Simulation summary

Formula  Space group  System  Method  Remark  Result  experimental value
ordered GaAs0.25Sb0.75  No. 215  -  PET-OMat-S (machine-learned potential)  -  bulk modulus B0 47 GPa  -
ordered SnS0.5Se1.5  -  2D sheet  MS2  doubtful  conduction band minimum below the vacuum level 4.99 eV  -
W6MoN7  P-6m2  +1% biaxial strain in the (11-20) plane  CHGNet 0.3.0 (machine-learned potential)  -  atomic volume 10.4 Å³/atom  -
PtSe2  -  sheet, -0.5% uniaxial strain in its plane, at right angles to a shortest lattice vector  DFT (r2SCAN)  -  average distance from each atom to its closest neighbor 2.509 angstrom; vertical distance between the top and bottom atoms 2.645 angstrom; d_min(Se–first shell) 2.509 angstrom; maximum first-shell bond length around selenium 2.512 angstrom; transverse in-plane strain ε_trans 0.134 %  -
wurtzite Si0.5Ge0.5  -  4 GPa  GFN1-xTB (tight binding)  -  atomic volume 22.1 Å³/atom  -
wurtzite zinc sulphide  -  -1.5% strain applied along the [1-100] axis  DFT-LDA  -  calculated smallest valence-to-conduction band gap at the same k-point 1.783 eV  unstrained ZnS (2H, P63mc): band gap 3.91 eV (2 K, gap at Gamma)
H2 O5 S1 Zn1  No. 2  -  DFT-LDA  -  harmonic mean of the directional hole effective masses 1.769 m₀  -
Mg2ZnO3  P-3m1  -1% uniaxial strain along [0001]  DFT (PBEsol)  -  energy relative to the unstrained structure 0.934 meV per atom; uniaxial stress σ (positive in tension) -2.928 GPa  -
La1 Na1 O6 Sn2  No. 123  9 GPa  PET-OMAD-S+D3(BJ) (machine-learned potential)  -  atomic volume 12.4 Å³/atom  -
ordered Cs0.5K0.5PbCl3  No. 123  -  PET-OMat-S+D3(BJ) (machine-learned potential)  -  formation energy -1.72 eV atom⁻¹  -
ordered Mg0.5Cd0.5S  No. 156  -  DFT (PBEsol)  -  atomic volume 24.0 Å³/atom  -
Al2 In1  No. 139  8 GPa  PET-OMAD-S (machine-learned potential)  -  lowest ω_opt(Γ) (< 0 if imaginary) 72.34 cm^-1  -